## quartz (SiO₂) [P3₂21, trigonal], Ga atom occupying a Si lattice site, charge state -1
r2SCAN results
⟨q_Bader⟩ over 4 O atoms at 1.8 Å from the defect centre: -1.50 e
⟨q_Bader⟩ over 4 Si atoms at 3.1 Å from the defect centre: 3.25 e
⟨q_Bader⟩ over 4 O atoms at 3.5 Å from the defect centre: -1.63 e
⟨q_Bader⟩ over 2 O atoms at 3.6 Å from the defect centre: -1.63 e
net Bader charge of one oxygen atom located 4.0 Å from the centre of the defect: -1.63 e